First-principles data

crystal & symmetry & system & theory & calculated E$_{g}$^dir [eV] & experiment \\
\hline
CuPt-ordered Ga$_{0.5}$Al$_{0.5}$As & - & - & HSE06@PBE & 1.363 & - \\
Pb$_{2}$Si$_{3}$C$_{5}$ & P3m1 & in the unit cell of Sn$_{2}$Si$_{3}$C$_{5}$ & HSE06 hybrid DFT & 1.275 & - \\
willemite-II Si$_{3}$N$_{4}$ & I$\bar{4}$3d & - & HSE06 hybrid DFT & 5.661 & Si3N4 (c (cubic), Fd-3m): band gap = 4.8 eV \\
hexagonal H$_{4}$NF & - & - & HSE06 hybrid DFT & 8.037 & - \\
Y2SnSiO7 & Cm & on the lattice of Y2GeSiO7 & HSEsol & 5.444 & - \\
Hf$_{2}$ZrS$_{5}$Se & P3m1 & +1.5% (0001) biaxial strain, out-of-plane dimension fixed & GLLB-SC & 2.151 & - \\
In$_{3}$AlP$_{2}$As$_{2}$ & Pmm2 & (001)-plane biaxial strain: -3% & HSE06@PBE & 1.055 & - \\
rutile TiO$_{2}$ & - & - & r2SCANh & 3.020 & smallest direct gap = 3.2 eV (rutile) \\